Simulation summary

compound, case, method, remark, shortest C(adsorbate)-Ir(surface) bond length [Å], shortest C(adsorbate)-O(surface) bond length [Å], largest change in C–C bond distance upon adsorption [Å], largest Δd(C-H) on adsorption [Å]
"benzene adsorbed on Ir(111), with a quarter layer of O in fcc hollows (2×2)", "coverage 0.98 per nm², intact", r2SCAN+rVV10, a bond of the surface opens, 2.14, 1.40, 0.124, 0.022